Calculated properties

## AlVO<sub>4</sub> (F-43m, cubic)
PBEsol results
isotropic Poisson ratio (VRH): 0.395
longitudinal acoustic velocity (polycrystalline average): 8.370 km/s
transverse sound velocity v<sub>t</sub> of the polycrystalline aggregate: 3.494 km/s
Debye temperature from elastic constants: 425.8 K

## Sr<sub>5</sub>ZnO<sub>6</sub> (C2/m, monoclinic)
PBEsol results
Debye temperature from elastic constants: 395.3 K